With CHGNet 0.3.0 (machine-learned potential), we obtain for NaAgTiWO6 (#146) a Debye temperature derived from elastic moduli of 345.2 K. Calculations on Be2Mg2ZnO5 (#44) with LAK (remark: doubtful: it includes the strain energy of another functional's geometry) yield an E_form of -2.61 eV/atom. Calculations on substitutional Bi on the Te site (BiTe) in wurtzite CdTe (doped with 25% bismuth and biaxially strained by -3% in the (0001) plane) with LDA yield a calculated HOMO-LUMO gap of 0.000 eV. Calculations on the Na2S(110) surface (#225) (20.3 Å slab) with PBE yield an E_vac − E_VBM of 4.61 eV.